Simulation summary

compound	functional	remark	Schottky barrier to the conduction band [eV]	Schottky barrier to the valence band [eV]
Si(110)/Sc3Si5 interface, with interfacial Se	r²SCAN with HSE06 band edges	this method failed its lab check	0.34	0.78
Ag3Sb on ZnO(10-10)	r²SCAN with HSE06 band edges	this method failed its lab check	0.19	2.31